cubic ZrO2 [Fm-3m] by DFT (PBEsol) → lowest zone-center optical phonon frequency (negative if imaginary) 246.5 cm^-1, average electronic part of the relative permittivity 5.848, zero-frequency electronic refractive index (directional average) 2.418, birefringence (ne − no) 0.000; vs experiment: electronic permittivity 4.8 (cubic), refractive index 2.18 (cubic, at 589 nm, cubic zirconia); ZrO2 (baddeleyite, P21/c): size of the birefringence 0.07 (greatest minus least index)